{"compound": "monoclinic hafnium dioxide", "space_group": "P2_1/c", "system": "F_O, charge -1, on the O site with 3 Hf at 2.04 to 2.14 Å, atom: O with 3 Hf at 2.02 to 2.12 Å, 2.7 Å from the defect", "method": "HSE06 ΔSCF on r2SCAN geometries", "remark": "such values missed their lab check", "O 1s core-level shift relative to the same site in the perfect crystal [eV]": -0.55, "O 1s BE shift referenced to the mean over O sites in the pristine host [eV]": -0.81}
{"compound": "amorphous SiO2 surface at a coverage of 4.1 OH per nm²", "system": "Cl atom (in Cl2Ta; bonded to Ta) of the adsorbed product of the step O-H* + (O)2TaCl3* → (O)3TaCl2* + HCl (earlier: TaCl5 binds at O-H and loses Cl as HCl, then the grafted group loses Cl as HCl to another O-H), adsorbed at an areal density of 0.69/nm²", "method": "r2SCAN ΔSCF on r2SCAN+rVV10 geometries", "remark": "not checked against measurements; one small patch, and a learned potential made the glass; the surface is metastable, as it has a lower form; the product may have lower forms", "Cl 2p3/2 binding energy shift relative to the average over inequivalent Cl atoms bonded to Ta in gas-phase TaCl5 [eV]": -0.21, "initial-state part of the Cl 2p3/2 shift (relative to Cl bonded to Ta in gaseous TaCl5, the mean over its unlike such atoms) [eV]": 0.21, "final-state (screening) part of the Cl 2p3/2 shift (relative to Cl bonded to Ta in gaseous TaCl5, the mean over its unlike such atoms) [eV]": -0.42}
{"compound": "TiI4* ⟶ TiI3* + I* at the Al-terminated (110) facet of γ-phase TiAl", "method": "harmonic transition-state theory on optB88-vdW//rev-vdW-DF2", "remark": "the same calculation in rev-vdW-DF2 missed its lab check on barriers; an adsorbed state has a lower form, perhaps behind a barrier; DFT didn't follow the whole path", "log10 of the forward rate coefficient in s⁻¹ at 200 °C": 10.1, "log10 of the forward rate coefficient in s⁻¹ at 300 °C": 10.5, "log10 of the forward rate coefficient in s⁻¹ at 400 °C": 10.7}
{"compound": "amorphous Si3N4 surface with 4.3 NH2 nm⁻² and 4.3 NH nm⁻²", "system": "tetrakis(dimethylamido)hafnium adsorbed, supercell area of 1.16 nm²", "method": "transition-state theory on HSE06-D3(BJ)//r2SCAN+rVV10", "remark": "not checked against measurements; one patch of a glass that a learned potential made; the adsorbed molecule has a nearly broken bond; the slab has a lower form", "E_a(molecular desorption, 250 °C) in the Arrhenius rate law [eV]": 1.19, "log10 of the rate coefficient for molecular desorption in s⁻¹ at 150 °C": 9.3, "log10 of the rate coefficient for molecular desorption in s⁻¹ at 250 °C": 12.1}
{"compound": "amorphous In-Ga-Zn-O (In:Ga:Zn = 4:1:1)", "system": "O atom (bonded to 2 In and 2 Ga; 2.86 Å from the defect) at an O vacancy holding one H (charge -1; as H on metal; the missing O was bonded to 3 In and 1 Ga; nearest metals In at 1.6 Å, In at 1.7 Å, In at 2.5 Å, In at 3.3 Å and In at 3.4 Å)", "method": "HSE06 on r2SCAN geometries", "remark": "such values missed their lab check; a learned potential made the glass; it may ionize in a larger cell; metals trap two of the electrons, and in HSE06 such forms are almost never as stable as charge +1", "¹⁷O quadrupole coupling constant (C_Q) [MHz]": 3.97}
{"compound": "borophosphosilicate glass with three B and two P to 14 Si (modelled as Si28B6P4O75)", "system": "one Ne atom, at one cell's lowest site, centred 2.83 Å from the nearest atom of the undisturbed glass, closest contact Ne to O 2.86 Å", "method": "rev-vdW-DF2 on r2SCAN+rVV10 geometries", "remark": "not checked against measurements; the glass is a bond-switching model", "solution energy (relative to the free gas, negative if bound) [eV]": -0.08}
{"compound": "Ti(HF)NF3 adsorbed on the N/Ti termination of TiN(100)", "method": "rev-vdW-DF2", "remark": "some starts fell apart, so it may be short-lived", "sum of net atomic Bader charges over the adsorbate [e]": -1.38, "ΔWF on adsorption, 1.07 nm² per adsorbate [eV]": 1.22, "wavenumber of the stiffest harmonic adsorbate mode [cm⁻¹]": 2571}
{"compound": "bare Ru(0001)", "system": "reaction SiMe2(C2H4CF3)(NMe2) → SiMe2(C2H4CF3)* + NMe2* (SiMe2(C2H4CF3)(NMe2) = (dimethylamino)dimethyl(3,3,3-trifluoropropyl)silane), 1.01 nm² cell", "method": "r2SCAN+rVV10", "remark": "this method missed its lab check on barriers; crowded by its periodic images", "activation barrier from the adsorbed state [eV]": 1.07, "E_TS − E(separated reactants) [eV]": -0.57}
{"compound": "interstitial H in amorphous In-Ga-Zn oxide (In:Ga:Zn = 1:1:2)", "system": "162-atom sample no. 7, Fermi level at the conduction band minimum, against ½H2", "method": "DD-PBE0", "remark": "a learned potential made the glass; not checked against measurements", "ΔE_f(q = -1) at the lowest-energy site, with q = -1 limited to the hydride [eV]": 0.10}
{"compound": "monoclinic P21/c Hf0.5Zr0.5O2 with 3.12% cation-site Ca doping and 1.56% of O sites vacant for charge compensation", "system": "cell and ions relaxed to zero stress, single Zr16Hf15CaO63 SQS cell", "method": "HSE06 on r2SCAN+rVV10 geometries", "remark": "not checked against measurements", "ΔE relative to the polar Pca2_1 phase [meV per formula unit]": -59.7}
{"compound": "gas-phase ion-pair formation e⁻ + LaCl2(NEtMe) → LaCl(NEtMe)⁺ + Cl⁻ + e⁻", "method": "r2SCAN-D4//ωB97X-D3(BJ)", "remark": "not checked against measurements", "reaction threshold energy from thermochemistry at 0 K [eV]": 6.87}
{"compound": "SnBr2⁺ formation from gas-phase SnFBr2 (e⁻ + SnFBr2 → SnBr2⁺ + F + 2e⁻)", "method": "B2GP-PLYP-D3(BJ)//ωB97X-D3(BJ)", "remark": "not checked against measurements", "reaction threshold energy from thermochemistry at 0 K [eV]": 12.37}
{"compound": "amorphous In-Ga-Zn-O (In:Ga:Zn = 2:1:1)", "system": "O atom (bonded to 3 In and 1 Ga; 3.90 Å from the defect) at interstitial H (charge -1; as a hydroxyl; nearest metals In at 2.6 Å, In at 2.7 Å, Zn at 2.8 Å, Ga at 2.8 Å and Zn at 3.2 Å)", "method": "LAK on r2SCAN geometries", "remark": "such values missed their lab check; a learned potential made the glass; it may ionize in a larger cell; metals trap two of the electrons, and in HSE06 such forms are almost never as stable as charge +1", "¹⁷O quadrupole coupling constant (C_Q) [MHz]": 1.68}
{"compound": "gaseous PtI2⁺", "system": "cation of: platinum diiodide", "method": "ωB97M-V//ωB97X-D3(BJ)", "remark": "the ion may have a lower form", "GS spin multiplicity": 2}
{"compound": "reaction Al(EtCp)(CH3)2* → Al(CH3)2* + (EtCp)* on Al-terminated RuAl(100)", "method": "r2SCAN+rVV10//rev-vdW-DF2", "remark": "this method puts whole depositions too far uphill", "reaction energy E_rxn, non-interacting separate adsorbates [eV]": 0.16}
{"compound": "amorphous In-Ga oxide (In:Ga = 3:1)", "system": "O atom (neighbours Ga at 1.91 Å (which has 5 O), In at 2.09 Å (5 O), In at 2.35 Å (6 O), In at 2.40 Å (6 O); 2.88 Å from the defect) at an O vacancy (charge +2; the missing O was bonded to 2 In and 1 Ga; nearest metals In at 2.1 Å, Ga at 2.4 Å, In at 2.8 Å, In at 3.1 Å and In at 3.5 Å)", "method": "r2SCAN with half a core hole", "remark": "such values missed their lab check; a learned potential made the glass; includes a lasting rearrangement of the glass", "shift in the O K-edge absorption threshold with respect to the same atom without the defect [eV]": 0.02, "change in oxygen K-edge X-ray absorption centroid energy from that of the same atom without the defect [eV]": -0.45}